Simulation summary

* Mn at the Σ3 (111)[1-10] symmetric tilt grain boundary (coherent twin) in fcc Rh, substituting for Rh, 1.33 solute atoms per nm²: PBEsol magnetic moment of the Mn solute 2.89 μB
* Mn at the Σ = 9 (221)[1-10] symmetric tilt grain boundary in fcc Cu, replacing Cu, 2.61 solute atoms per nm²: LDA magnetic moment of the Mn solute 3.59 μB
* Mn impurity at the bcc Mo Σ9 (114)[1-10] symmetric tilt GB, replacing Mo, 1.19 solute atoms per nm²: LDA (remark: the functionals differ on the solute's moment) magnetic moment of the Mn solute 0.00 μB
* Mn at the (10-12)[1-210] symmetric tilt grain boundary in hcp Ru, substituting for Ru, 5.84 solute atoms per nm²: PBEsol (remark: the functionals differ on the solute's moment) magnetic moment of the Mn solute 0.00 μB